Compound  System  Theory  Remark  Energy of reaction for ligand uptake [eV]
a-HfF₄  reaction Hf(NMe2)3* + F* + HNMe2(g) → Hf(NMe2)4* + HF(g) at a top Hf atom (originally bonded to 6 F), periodic surface cell, 1.39 nm² in area  RPBE//r2SCAN+rVV10  not checked against measurements; a state may be metastable; one site of one small amorphous model  0.78
a-HfOF₂  reaction Hf* + PMe3(g) → Hf(PMe3)* at a top Hf atom (originally bonded to 6 F), periodic surface cell, 1.39 nm² in area  rev-vdW-DF2//r2SCAN+rVV10  not checked against measurements; one site of one small amorphous model  -1.12
α-AlF₃(011̄2) at the pentacoordinated surface site  reaction Al(acnac)* + F* + Hacnac(g) → Al(acnac)2* + HF(g) (acnac = 4-iminopent-2-en-2-olate) at a top Al atom (originally bonded to 5 F), periodic surface cell, 1.92 nm² in area  rev-vdW-DF2//r2SCAN+rVV10  not checked against measurements; a state may be metastable  0.51
clean Cr₂O₃(011̄2) slab  reaction Cr(CH3COO)* + CH3COOH(g) → Cr(CH3COO)2* + H* (on O) at a top Cr atom (originally bonded to 5 O), periodic surface cell, 1.32 nm² in area  rev-vdW-DF2//r2SCAN+rVV10  not checked against measurements; a state may be metastable  -1.87
fluorinated α-Al₂O₃(0001) with 10.2 F/nm²  reaction Al(dmae)* + F* + Hdmae(g) → Al(dmae)2* + HF(g) (dmae = 2-dimethylaminoethoxide) at a top Al atom (originally bonded to 3 F and 3 O), with surface reconstruction, 1.37 nm² surface cell  rev-vdW-DF2//r2SCAN+rVV10  not checked against measurements; the surface has many rebuilt forms, and lower ones may exist  -0.34
GaF₃(011̄2) (6-fold coordinated site)  reaction Ga* + TMEDA(g) → Ga(TMEDA)* (TMEDA = tetramethylethylenediamine) at a top Ga atom (originally bonded to 6 F), periodic surface cell, 2.01 nm² in area  r2SCAN+rVV10  not checked against measurements  -3.37
β-ZrF₄(100) plus one ZrF₄ formula unit  reaction Zr(NH2)* + F* + NH3(g) → Zr(NH2)2* + HF(g) at the added Zr atom (originally bonded to 6 F), periodic surface cell, 1.54 nm² in area  HSE06-D3(BJ)//r2SCAN+rVV10  not checked against measurements; a state may be metastable  0.69
β-ZrF₄ (100) surface  reaction Zr(CF3COO)* + F* + CF3COOH(g) → Zr(CF3COO)2* + HF(g) at a top Zr atom (originally bonded to 6 F), periodic surface cell, 1.54 nm² in area  r2SCAN+rVV10  not checked against measurements  -0.03